DFT results

Crystal  Symmetry  Case  Theory  Remark  Result
NiIn6  #123  -  r²SCAN  -  DOS within ~0.4 eV of EF 0.468 states/eV per atom
Sc2FeRuCo4C2  #139  -  GGA-PBEsol  -  DOS within ~0.4 eV of EF 0.617 states/eV per atom; spin polarisation of the electronic states near the Fermi level -23.27 %; G_Hill 123.8 GPa; Hill Young's modulus EH 316.2 GPa; highest Γ-point phonon frequency of the simulation cell 764.2 cm⁻¹; largest on-site spin moment 0.586 μ_B
VPd12  Im-3  Zn substituting for Pd, 1 in 24  TASK  -  DOS within ~0.4 eV of EF 1.018 states/eV per atom
PtNi3  P63/mmc  Li substituting for Ni, 1 in 18  r²SCAN  -  DOS within ~0.4 eV of EF 1.068 states/eV per atom; spin polarisation of the electronic states near the Fermi level -70.12 %; total magnetization of the cell 15.96 μ_B; largest on-site spin moment 0.899 μ_B
HfPt2NiSi4  #6  -  optB88-vdW  -  DOS within ~0.4 eV of EF 0.351 states/eV per atom
six-layer hexagonal BaRuO3  -  titanium on the ruthenium site (Ti(Ru)) (site 2 of 2), 1 in 6  GGA-PBEsol  -  DOS within ~0.4 eV of EF 0.473 states/eV per atom; spin polarisation of the electronic states near the Fermi level -0.71 %; total magnetization of the cell 3.515 μ_B; largest on-site spin moment 0.998 μ_B
IrPdCuGa  #216  neutral copper on the gallium site (Cu(Ga)), 32-atom cell  GAM  -  DOS within ~0.4 eV of EF 0.586 states/eV per atom
Sn3SiGe4  #38  -  vdW-DF3-opt1  -  DOS within ~0.4 eV of EF 0.117 states/eV per atom
Au3InGaSn  #11  neutral gold vacancy (V(Au)) (next to 3 Au, 3 Ga, 3 In and 1 Sn), 24-atom cell  HSE  -  DOS within ~0.4 eV of EF 0.307 states/eV per atom
Ta4InC2As  #187  neutral indium on the arsenic site (In(As)), 32-atom cell  r2SCAN+SOC  -  DOS within ~0.4 eV of EF 0.344 states/eV per atom
Y2Co2Zn  #127  aluminum on the zinc site (Al(Zn)), 1 in 6  HSE  doubtful: it relaxed to a cell whose proportions differ from the given one's by over 8%  DOS within ~0.4 eV of EF 0.403 states/eV per atom; spin polarisation of the electronic states near the Fermi level 4.98 %; total magnetization of the cell 9.783 μ_B; largest on-site spin moment 1.733 μ_B
ZrTiMoCu  F-43m  Mn substituting for Ti, 1 in 8  optB86b-vdW  -  DOS within ~0.4 eV of EF 0.791 states/eV per atom; spin polarisation of the electronic states near the Fermi level 3.75 %; total magnetization of the cell 4.237 μ_B; largest on-site spin moment 3.122 μ_B
ScPtGe  #62  neutral platinum on the germanium site (Pt(Ge)), 24-atom cell  SOGGA  -  DOS within ~0.4 eV of EF 0.494 states/eV per atom
La3CSb  Pm-3m  -  GGA-PBEsol  -  DOS within ~0.4 eV of EF 0.728 states/eV per atom; G_Hill 40.92 GPa; Hill Young's modulus EH 102.5 GPa; elastic stiffness constant C11 141.5 GPa; elastic stiffness constant C12 32.68 GPa; elastic stiffness constant C44 33.77 GPa
Pd7ZnAs2Te2  #139  neutral palladium vacancy (V(Pd)) (10-fold site), 24-atom cell  MS-B86bl  -  DOS within ~0.4 eV of EF 0.421 states/eV per atom
Ni2InSn  #25  copper on the nickel site (Cu(Ni)) (site 1 of 4), 1 in 12  GGA-PBEsol  doubtful: the average over energy may be far from the value at the Fermi level itself, and can even change the other way  DOS within ~0.4 eV of EF 0.502 states/eV per atom
Nb6Ag3Hg  #38  -  HISS  -  DOS within ~0.4 eV of EF 0.422 states/eV per atom; energy relative to the composition-weighted average of Nb3Ag2 and Nb3Hg2 in their I4/mmm forms -25.38 meV/atom
TiRh5  #65  zirconium on the titanium site (Zr(Ti)), 1 in 6  HISS  -  DOS within ~0.4 eV of EF 0.607 states/eV per atom
Hf4ZrTiN6  #2  -  GGA-PBEsol  -  DOS within ~0.4 eV of EF 0.328 states/eV per atom
VPt2Se4Te2  C2/m  neutral V-on-Te antisite, 27-atom cell  r2SCAN+D3(BJ)-ATM  -  DOS within ~0.4 eV of EF 0.399 states/eV per atom; spin polarisation of the electronic states near the Fermi level 47.52 %; total magnetization of the cell 7.33 μ_B; largest on-site spin moment 2.060 μ_B
Ca2MgZn3  #166  neutral zinc self-interstitial (Zn(i)), 24-atom cell  HSE  -  DOS within ~0.4 eV of EF 0.418 states/eV per atom
Ca2MgCu3Sn4  C222  -  GGA-PBEsol  -  DOS within ~0.4 eV of EF 0.363 states/eV per atom
MgPt2In  #123  silver on the platinum site (Ag(Pt)), 1 in 16  WC  -  DOS within ~0.4 eV of EF 0.346 states/eV per atom
Zr2Ti2Se5Te3  #1  -  HSE06+D3(BJ)  -  DOS within ~0.4 eV of EF 0.199 states/eV per atom
Au3In3Sb  R-3  Cd substituting for In, 1 in 12  r²SCAN  doubtful  DOS within ~0.4 eV of EF 0.334 states/eV per atom
Y3Sc3RhPb2  P-62m  -  r2SCAN+rVV10  doubtful: the average over energy may be far from the value at the Fermi level itself, and can even change the other way  DOS within ~0.4 eV of EF 1.010 states/eV per atom
orthorhombic CoSe2  -  magnesium on the cobalt site (Mg(Co)), 1 in 8  optPBE-vdW  -  DOS within ~0.4 eV of EF 0.658 states/eV per atom
Ca3InNSb2  #71  -  OFR2  -  DOS within ~0.4 eV of EF 0.161 states/eV per atom
NbTi2Si3C6  #156  neutral niobium on the silicon site (Nb(Si)) (site 1 of 3), 48-atom cell  HSE12s  -  DOS within ~0.4 eV of EF 0.243 states/eV per atom
D019 Ti3Sn  P63/mmc  Cu substituting for Sn, 1 in 6  r²SCAN  -  DOS within ~0.4 eV of EF 1.065 states/eV per atom
Hf5IrNi2  #69  neutral nickel on the hafnium site (Ni(Hf)) (15-fold site), 32-atom cell  LDA  -  DOS within ~0.4 eV of EF 0.967 states/eV per atom
W3VS7Se  #6  neutral sulfur vacancy (Vac(S)) (site 3 of 7), 24-atom cell  r2SCAN+D3(BJ)  -  DOS within ~0.4 eV of EF 0.209 states/eV per atom; spin polarisation of the electronic states near the Fermi level -16.30 %; total magnetization of the cell 1.553 μ_B; largest on-site spin moment 0.905 μ_B